Simulation summary

When CsC8Te (space group P-1) is calculated with r2SCAN+rVV10, the shear modulus is 43 GPa and the Young's modulus is 105 GPa.

We ran r2SCAN+rVV10 on Mg2Be6PoTe7 (space group P-4m2) and found that its magnetic moment is 0.00 μB per atom.

We ran r²SCAN on monoclinic IrAlF6 (space group P2_1/c, no. 14) and found that its volume is 11.2 Å³ per atom.

We ran HSE06 on tetragonal Ra2PoO4 (space group I4/mmm, no. 139) and found that its theoretical least direct gap is 0.95 eV and its theoretical band gap with spin-orbit coupling is 0.19 eV.

We ran r2SCAN+rVV10 on trigonal MgCaS2 (space group P3m1, no. 156) and found that its volume is 23.2 Å³ per atom.

When hexagonal Hf12HgTl2Pb4B6Bi3 (space group P-6m2, no. 187) is calculated with r2SCAN+rVV10, the formation energy is -0.50 eV per atom.

We ran r²SCAN on rhombohedral Sc6Cu7BiO14 (space group R-3, no. 148) and found that its density is 5.13 g/cm³, its energy above competing phases is 44 meV/atom and its cohesive energy is 5.67 eV/atom.

When H2SiCO (space group P-62m) is calculated with r2SCAN+rVV10 (remark: no self-trapped carrier was found), the hole self-trapping energy is 0.00 eV.